Simulation summary

crystal & symmetry & functional & result \\
\hline
CoRhAl$_{2}$ & P4/mmm & PET-OMat-S (machine-learned potential) & bulk modulus 180 GPa \\
NaAgCl$_{2}$ & P$\bar{3}$m1 & DFT-LDA & formation energy -1.3 eV per atom \\
LiMg$_{6}$GaO$_{8}$ & P4/mmm & r2SCAN+rVV10 & computed band gap 3.0 eV \\
SnPbSi$_{2}$P$_{2}$As$_{2}$ & Cm & DFT (PBE) & volume 21 Å³ per atom \\